Ti3GaB (space group Pm-3m) / HSE12 / lowest optical phonon at the zone centre (negative if imaginary) 159.4 cm⁻¹